{"compound": "4H-SiC", "space_group": "P63mc", "system": "B on Si's site next to Mg on Si's site, on the quasi-cubic site of Si and the quasi-cubic site of Si, net spin 2 μB at charge +1 and 3 μB at charge 0", "method": "r²SCAN", "remark": "the spin is unsure; a lower electronic state was found; one charge would lose its carrier to a band; such values missed their lab check", "accepting-mode phonon energy ħΩ for charge state +1, along the +1/0 configuration coordinate [meV]": 37, "Franck–Condon shift dFC in charge state 0, from the geometry of charge state +1 [eV]": 0.44, "Huang–Rhys factor S for relaxation in charge state 0 from the geometry of charge state +1": 6.9, "accepting-mode phonon energy ħΩ for charge state 0, along the +1/0 configuration coordinate [meV]": 58, "luminescence band width at 0 K for capture of an electron by the defect with charge +1 [eV]": 0.39}
{"compound": "β-Ga2O3", "space_group": "C2/m", "system": "Mg on Ga's site next to a vacancy of Ga, on the Ga site with 4 O neighbours at a mean 1.84 Å and the Ga site with 4 O neighbours at a mean 1.84 Å, net spin 2 μB at charge +2 and 1 μB at charge +1", "method": "r²SCAN", "remark": "the same atoms are lower as another defect; one charge would lose its carrier to a band; such values missed their lab check", "accepting-mode phonon energy ħΩ for charge state +2, along the +2/+1 configuration coordinate [meV]": 32, "Franck–Condon shift dFC in charge state +1, from the geometry of charge state +2 [eV]": 1.09, "Huang–Rhys factor S for relaxation in charge state +1 from the geometry of charge state +2": 24, "accepting-mode phonon energy ħΩ for charge state +1, along the +2/+1 configuration coordinate [meV]": 39, "luminescence band width at 0 K for capture of an electron by the defect with charge +2 [eV]": 0.51}
{"compound": "rock-salt magnesium oxide", "system": "Na-for-Mg substitution (Na_{Mg}), net spin 1 μB at charge 0 and 0 μB at charge -1", "method": "HSE06", "remark": "such values missed their lab check", "accepting-mode phonon energy ħΩ for charge state 0, along the 0/-1 configuration coordinate [meV]": 44, "Franck–Condon shift dFC in charge state -1, from the geometry of charge state 0 [eV]": 1.06, "Huang–Rhys factor S for relaxation in charge state -1 from the geometry of charge state 0": 15, "accepting-mode phonon energy ħΩ for charge state -1, along the 0/-1 configuration coordinate [meV]": 64, "luminescence band width at 0 K for capture of an electron by the defect with charge 0 [eV]": 0.71}
{"compound": "zinc-blende cadmium telluride", "space_group": "F-43m", "system": "vacant Te site (Va_{Te}), net spin 1 μB at charge +1 and 0 μB at charge 0", "method": "r²SCAN", "remark": "one charge is never the lowest (negative U); one vibration describes it poorly; such values missed their lab check", "accepting-mode phonon energy ħΩ for charge state +1, along the +1/0 configuration coordinate [meV]": 5, "Huang–Rhys factor S for relaxation in charge state 0 from the geometry of charge state +1": 86, "accepting-mode phonon energy ħΩ for charge state 0, along the +1/0 configuration coordinate [meV]": 13}